DFT results

Q: What does r2SCAN give for SnCaHf2O6 (Amm2)?
A: The E<sub>form</sub> is -3.19 eV atom⁻¹.